Computed values

We ran PBE0-D3(BJ)//ωB97X-D3(BJ) on the gas-phase dissociative ionization e⁻ + Hf(NMe2)3 → Hf(NMe2)2⁺ + NMe2 + 2 e⁻ (remark: not checked against measurements) and found that its minimum energy thermochemically required for the reaction at 0 K is 9.36 eV.
When an O atom (bonded to 3 In and 1 Zn; 3.35 Å from the defect) at interstitial H (charge +1; as a hydroxyl; nearest metals In at 2.6 Å, Zn at 2.6 Å, In at 2.6 Å, In at 2.6 Å and In at 2.7 Å) in a-InGaZnO (In:Ga:Zn = 5:1:3) is calculated with r2SCAN (remark: such values missed their lab check; a learned potential made the glass; the sign means little, as η is near 1), the ¹⁷O NMR quadrupolar coupling parameter C_Q is -1.41 MHz and the asymmetry ηQ of the quadrupole coupling tensor is 0.92.
We ran RPBE//r2SCAN+rVV10 on the reaction SiCl2(g) + Cl* → SiCl3* (insertion in a surface bond) at a surface Si atom on Cl-terminated Si(111) (1.15 nm² supercell) (remark: not checked against measurements) and found that its reactant adsorption energy (negative if bound) is 0.15 eV and its E(product) − E(separated reactants) is 0.35 eV.
When the Ru(0001) surface reaction step Al(CH3)3(s) + RuF5(s) → Al(CH3)3F(s) + RuF4(s), with (s) denoting an adsorbed surface species is calculated with harmonic transition-state theory on optB88-vdW//rev-vdW-DF2 (remark: the same calculation in rev-vdW-DF2 missed its lab check on barriers; a lower path, on which other bonds change too, may exist; no saddle, as the path falls straight to the products; further bonds break past the saddle), the log10 of the forward rate constant in s⁻¹ at 200 °C, per site at unit coverages is 10.0, the log10 of the forward rate constant in s⁻¹ at 300 °C, per site at unit coverages is 10.5 and the log10 of the forward rate constant in s⁻¹ at 400 °C, per site at unit coverages is 10.8.